isolated In adatom on Cl-terminated Si(100)-(2×1) (one Cl per dimer atom) by transition-state theory on r²SCAN+rVV10 (remark: this method missed its lab check on barriers; may depend on the cell and k-mesh) => k_hop,2 per path, second-easiest direction (T = 25 °C) 280000 s⁻¹, k_hop,2 per path, second-easiest direction (T = 100 °C) 5.6e+06 s⁻¹, k_hop,2 per path, second-easiest direction (T = 250 °C) 1.7e+08 s⁻¹, k_hop,2 per path, second-easiest direction (T = 400 °C) 1.2e+09 s⁻¹